First-principles data

PBEsol predicts that randomly distributed substitutional Si on Ni sites in Ni₂Si (No. 62) (6.2 defects per 100 lattice sites, i.e. 9% of the Ni sublattice) has a theoretical density of 7.14 g/cm³ and a volumetric strain with respect to the ideal crystal with an equal number of sites (error bar of at least 0.5 percentage points) of 2.4 %.
rev-vdW-DF2 predicts that a single Pt_Si defect 2.7 Å beneath the Si-terminated IrSi(011) surface (b < a < c setting) has a z(Pt) − z(top atoms of clean surface) of -2.37 Å, a Pt displacement from the ideal lattice site of 0.29 Å, a distance between Pt and the closest Si atom of 2.53 Å, a distance between Pt and the closest Ir atom of 2.62 Å, a Bader charge of the platinum atom of -0.40 e and a maximum host-atom displacement of 0.59 Å.
B3LYP-D4/C-PCM gives the first transition state in the aqueous cleavage of the Si-N bond of Si(NH2)3-NHSiH3 (a cluster model of silicon nitride) by HF with H3PO4 (3 further explicit waters, etchant at 1 mol/L, its parts already together, associative path; at this point: Si-F forms) (remark: the vibrations don't confirm a saddle) a r(Si–N_leaving) of 1.682 Å, an absolute value of the imaginary frequency of 24 cm^-1, an incipient Si–F bond length of 2.612 Å and an entering group–reaction centre–leaving group angle of 77 degrees.
rev-vdW-DF2 predicts that a 180°-twisted ZrSe₂ bilayer with AbC AcB stacking (at 8 GPa vertical pressure, sites listed from the bottom up, capitals for anions) (remark: not checked against measurements; sensitive to the choice of valence shells) has a vertical separation between the closest atomic planes of neighboring layers of 2.531 Å.
r²SCAN+rVV10 gives the reaction GaMe3 → GaMe2* + Me* (dissociative adsorption) on bare amorphous InGaZnO4 (1.16 nm² cell) (remark: not checked against measurements; one patch of a glass that a learned potential made) a reactant Ead (negative for exothermic adsorption) of -1.74 eV, a reaction energy ΔE (separated reactants → product) of -2.42 eV and a reaction energy (from the separated reactants to the product, at the best site found) of -2.91 eV.
harmonic transition-state theory on optB88-vdW//rev-vdW-DF2 predicts that the decomposition of surface-bound NHN to surface-bound NH and nitrogen adatom on W(110) (remark: the same calculation in rev-vdW-DF2 missed its lab check on barriers) has a log10 of the forward rate constant in s⁻¹ at 200 °C of 11.9, a log10 of the forward rate constant in s⁻¹ at 300 °C of 12.2, a log10 of the forward rate constant in s⁻¹ at 400 °C of 12.4 and a log₁₀(k_−1/s⁻¹), reverse step, per site with θ = 1 for each reacting adsorbate, T = 300 °C of -8.8.
r²SCAN-D4//PBE0-D3(BJ) gives the gas-phase reaction GaMe2(OCH2CF3) → GaMe2 + OCH2CF3 (remark: not checked against measurements) a bond-breaking enthalpy at 298 K of 398.2 kJ/mol.
HSE06 predicts that Cuᵢ in baddeleyite-type HfO₂ (charge +2, spin 1/2, about Ci symmetry, nucleus: Cu with 4 O at 1.90 to 1.91 Å and 2 Hf at 2.55 Å, part of the defect and with the most spin) (remark: transition-metal guests' couplings missed their lab check; much of the isotropic part may be the PAW potential's error; the orbital term is left out, and may be large) has a ⁶³Cu A-tensor eigenvalue with the smallest absolute value of -117 MHz, a middle-magnitude principal ⁶³Cu HFCC of -118 MHz, a ⁶³Cu principal hyperfine coupling constant (largest in magnitude) of -891 MHz and an A_iso^core(⁶³Cu) of -192 MHz.
RPBE//rev-vdW-DF2 predicts that the reaction CCCCC* → CCCC* + C* on Si-terminated tetragonal MoSi2(112) (remark: the surface itself rearranges) has an intrinsic activation energy of the surface step, from the adsorbed reactant of 1.90 eV.
HSE06 on r²SCAN+rVV10 geometries predicts that Y-doped monoclinic Hf₀.₅Zr₀.₅O₂ (P21/c) with Y on 6.25% of cation sites and charge-compensating vacancies on 1.56% of O sites (εxx = εyy = +3% referred to the polar phase's (001) plane, this phase's own lowest-energy orientation, one SQS realization, Hf₁₅Zr₁₅Y₂O₆₃) (remark: not checked against measurements) has a total energy difference with respect to the Pca2_1 ferroelectric film of -117.8 meV per formula unit.
r²SCAN+rVV10 predicts that a free-standing Hf₀.₅Zr₀.₅O₂ slab (parent phase: polar orthorhombic Pca21, orientation: (111), cation layers: 5) ((1×2) slab polarized along c, alternating planes of hafnium and zirconium, 1 O²⁻ per 91 Å² cell taken from the negative face and placed on the positive face) (remark: not checked against measurements; the k-mesh can miss a band edge) has an ionisation potential at the positive polar surface of 7.02 eV, an ionisation potential at the negatively polarised face of 6.77 eV, an electron affinity (positive polarization face) of 2.82 eV, an electron affinity of the negative polar surface of 2.56 eV and a calculated E_gap (counting any surface states) of 4.20 eV.
rev-vdW-DF2 gives adsorbed TaF₅ on clean TiN(100) (adsorbed as the whole molecule, 0.86 per square nanometre) a length of the shortest adsorbate-to-surface Ta-N bond of 2.04 Å.
DD-PBE0 on HSE06 geometries gives Au on Si's site in β-Si3N4 (P63/m) (charge +1, spin 1, about C1 symmetry, nucleus: N with 2 Si at 1.76 to 1.77 Å and 1 Au at 1.94 Å, with the most spin) an a_iso(¹⁴N) of 20.8 MHz, a ¹⁴N anisotropic hyperfine constant b (A∥ = a + 2b) of 13.4 MHz and a ∫(ρ↑ − ρ↓) dV over the atom's Voronoi cell of 0.564 electrons.
r²SCAN on PBEsol geometries predicts that a random distribution of titanium vacancies in Ti₅Si₃ (No. 193) (6.2 defects per 100 lattice sites, i.e. 10% of the Ti sublattice) has an estimated relative weight of Ti states in the Fermi-level PDOS of 97 % and an estimated relative weight of Si states in the Fermi-level PDOS of 3 %.
RPBE on rescaled r²SCAN geometries predicts that Hᵢ in Pt (No. 225) (competing low-energy geometry, H–Pt coordination number 3, d(H–nearest ideal Pt site) = 1.71 Å) (remark: not checked against measurements; run without spin, though r2SCAN would give the crystal moments) has an energy relative to the most stable r2SCAN site (H with 4 Pt neighbors) excluding zero-point energy of 0.04 eV.
PBEsol ΔSCF on r²SCAN+rVV10 geometries gives a Cl atom (in HCl, which has no bond to the surface; bonded to H; accepting an H bond from O, donating an H bond to O) of reacted PCl3 (split into Cl2P (on O) and HCl (with H from the slab, with no bond to the surface)) on hydroxylated α-Al₂O₃(0001) slab carrying 15.3 bridging OH groups per square nanometer of surface (at a coverage of 0.73/nm²) (remark: its lab check passed, but had no case like this; other products may be lower) a Cl 2p3/2 core ionization energy (relative to the vacuum level of the surface with no adsorbate, calibrated using one experimental peak) of 202.93 eV.
r²SCAN+rVV10//rev-vdW-DF2 gives Ru(0001): cyclo[C(CHCH₃)CHCHCHCHCH]* → cyclo[C(CHCH₂)CHCHCHCHCH]* + H* (remark: not checked against measurements) a reaction energy with each species adsorbed separately of -0.46 eV.
PBEsol on rescaled r²SCAN geometries gives an extra H atom in amorphous Mo2C (in one cell, at the highest saddle of the easiest endless path, with nearby atoms Mo 1.75, Mo 1.80, Mo 1.81 Å away, without zero-point energy) (remark: not checked against measurements; for H in metallic glasses such barriers are mostly above the measured ones; a learned potential made the glass) an activation energy of permeability (per atom, from H₂ gas) of 0.54 eV and an Ea for diffusion of 0.84 eV.
HSE06 predicts that Cl on O's site in a stack of amorphous Al2O3 between W(110) electrodes with 6.2 more O per nm² (1.8 Å from the electrode's outer plane at interface 1, at a site bonded to 1 Al + 3 W, 8.8×10¹³ per cm²) (remark: one site in one model; the defect moves or rebonds away from this site; includes a wider rearrangement of the stack; another form of the defect shifts it differently; only its sign was checked against measurements) has a ΔΦB,n (> 0 when the effective work function increases) of 0.83 eV.
LDA predicts that TiO₂ in the rutile structure with In on 2 of the Ti sites and H on 2 of the interstitial sites in 8 formula units (lowest arrangement found, stress-free, space group Ima2, the ideal rutile cell's axes a ≤ b) (remark: the same calculation in r2SCAN+rVV10 missed its lab check; undoped rutile TiO2 comes out much too soft) has a soft-mode frequency along the a axis of 226 cm^-1, a soft-mode frequency ωs in the b direction of 226 cm^-1, a soft-mode frequency ωs in the c direction of 146 cm^-1, a soft-mode fraction of the ionic dielectric tensor component ε_ion,aa of 0.56, a proportion of the ionic dielectric response along b arising from the soft phonon of 0.56 and a soft-mode share of the c-axis lattice permittivity of 0.14.
r²SCAN gives an In atom (bonded to 5 O; 2.67 Å from the defect) at interstitial H (charge +1; as a hydroxyl; nearest metals Zn at 2.5 Å, In at 2.7 Å, In at 2.7 Å, In at 2.7 Å and Zn at 2.9 Å) in a-InGaZnO (In:Ga:Zn = 2:1:3) (remark: not checked against measurements; a learned potential made the glass; includes a lasting rearrangement of the glass; without the cell's charged background, about 0.2 eV higher per unit of positive charge; with the core hole its sign may differ) an In 1s binding energy shift in the initial-state approximation, relative to the In mean in the pristine film of 0.19 eV and an initial-state In 1s core-level shift (CLS) from the same atom's binding energy in the pristine structure of -0.12 eV.
rev-vdW-DF2 predicts that CHCHO on the (111) surface of molybdenum has a d(C_ads–Mo_surf), shortest of 2.18 Å, a d(O_ads–Mo_surf), shortest of 2.03 Å, an intra-adsorbate C–H bond length of 1.10 Å, a d(C–C) in the adsorbate of 1.40 Å and an intra-adsorbate C–O bond length of 1.30 Å.
ωB97X-D3(BJ) predicts that gaseous TaOF2 (name: difluorooxotantalum) has a ZPE correction of 0.175 eV.
r²SCAN gives monolayer NbOCl₂ (NbOI₂ type) (at +2% strain along the halogen-bridged axis with the other axis held, in a form with no polar shift, on the polar form's lattice) (remark: not checked against measurements) a total energy with respect to the polar structure of 53.54 meV per 8-atom cell.
B2GP-PLYP-D3(BJ)//ωB97X-D3(BJ) predicts that the gas-phase dissociative electron attachment e⁻ + MoO2Cl2(NMe3) → MoOCl2(NMe3) + O⁻ (remark: not checked against measurements; a ground state's spin is unsure) has a 0 K thermochemical threshold energy of 4.58 eV.
harmonic transition-state theory on RPBE//rev-vdW-DF2 predicts that the reaction Ir(MeCp)(chd)* + O* → Ir(cyclo[CH2CHCHCHCHCH])(MeCp)* + OH* on Ir(111) precovered with 7.4 O per nm² (1.61 nm² cell, chd: 1,3-cyclohexadiene) (remark: an adsorbed state may be short-lived; the barrier may be too high, as the path starts above the reactants' lowest state; may be too fast, as any rise to the separated fragments isn't counted) has a log10 of the forward rate coefficient in s⁻¹ per surface site at 200 °C, for unit coverages of the reactants of 11.1, a log10 of the forward rate coefficient in s⁻¹ per surface site at 300 °C, for unit coverages of the reactants of 11.6 and a log10 of the forward rate coefficient in s⁻¹ per surface site at 400 °C, for unit coverages of the reactants of 12.0.
self-consistent HSE06 on r²SCAN+rVV10 geometries gives FE HfO₂(001) (Pca2_1) between Ni-terminated NiSi₂(001) plates with no voltage across them (8 cation layers thick, fluorite-type NiSi₂ strained to match the film, abrupt interfaces, single domain, polarization relative to cubic fluorite) (remark: the same calculation in HSE06 missed its lab check; the electrode is strained by up to 6.7%; a hybrid is unreliable in the metal) an EC − EF at the interface that the polarisation points away from of 3.59 eV, a Φn (P pointing toward the interface) of 3.47 eV, a hole barrier Φh at the interface with negative bound polarization charge of 2.56 eV and a depth of the valence-band maximum below the electrode Fermi level (P toward the interface) of 2.68 eV.
HSE06 (partly with r²SCAN force constants) + T-matrix and Boltzmann transport predicts that Co_Si in 4H-SiC (polytype 4H, Si h-site, defect charge -2, spin 2S = 3, no carrier-phonon scattering, orientational average) (remark: the same calculation in r2SCAN missed its lab check on dopants that give free carriers; the defect's scattering is probably a little low; leaves out scattering by the defect's spin or reorientation; from a small supercell, whose images affect the defect strongly) has a number density of defects degrading the 300 K lattice thermal conductivity by 10% of 3.7e+18 cm^-3 and a number density of defects degrading the 300 K lattice thermal conductivity by 50% of 8.4e+19 cm^-3.
LAK + Boltzmann transport with a constant mean free path predicts that LuPtAs (No. 194) (r2SCAN-optimized geometry) (remark: not checked against measurements) has an orbital contribution to the transverse MR ratio (3-axis avg., B·λ = 100 T·nm) of 0.58 %, an orbital contribution to the transverse MR ratio (3-axis avg., B·λ = 1000 T·nm) of 21 %, a longitudinal orbital magnetoresistance Δρ/ρ at Bℓ = 100 T nm, averaged over three axes of 0.20 % and a longitudinal orbital magnetoresistance Δρ/ρ at Bℓ = 1000 T nm, averaged over three axes of 5.2 %.
PBEsol ΔSCF on r²SCAN+rVV10 geometries predicts that an N atom (in C6H17N3Sn; bonded to 2 C and Sn; accepting an H bond from O; one of 3 alike) of the adsorbed product of the step O-Sn(NMe2)3* + H → O-Sn(NMe2)2(NMeCH2)* + H2 (earlier: Sn(NMe2)4 binds at O-H and loses NMe2 as HNMe2) on low-cristobalite SiO₂ (101) facet terminated by single silanols at 4.9/nm² (at a coverage of 0.61/nm²) (remark: its lab check passed, but had no case like this; the product may have lower forms; less sure, as electrons probably drifted into a level that the hole pulls down) has a N 1s core ionization energy (relative to the vacuum level of the surface with no adsorbate, calibrated using one experimental peak) of 404.46 eV.
transition-state theory on r²SCAN+rVV10 gives the reaction Ga-O + H2O → Ga-OH + H-O of one molecule with one Ga-O bond in Ga₂O₃ with an amorphous structure (one representative bond, d(Ga–O) = 1.84 Å, forming ∠Ga–O–Ga = 99° and 129°, attacked Ga bound to 5 O, leaving O to 3 Ga) (remark: not checked against measurements; a learned potential made the glass; other bonds change too; may be several orders of magnitude too high; the search is unsure in glasses with a metal; includes the molecule's move from another atom, where it may react more easily; the attacked bond doesn't fully break; no tunnelling or back reaction) a log₁₀ of the elementary-step rate constant in s⁻¹ once the molecule has reached the bond, at 25 °C of -16.6.
binary-encounter-Bethe (BEB) theory on Hartree-Fock orbitals with an ωB97M-V threshold gives gaseous AuI (name: gold monoiodide) (remark: not checked against measurements; its ionization threshold is unsure; Hartree-Fock's electronic state may differ from DFT's) a Maxwellian electron-impact ionization rate coefficient at Te = 2 eV of 8e-16 m³/s, a Maxwellian electron-impact ionization rate coefficient at Te = 3 eV of 5e-15 m³/s, a Maxwellian electron-impact ionization rate coefficient at Te = 5 eV of 2.5e-14 m³/s and a Maxwellian electron-impact ionization rate coefficient at Te = 10 eV of 1e-13 m³/s.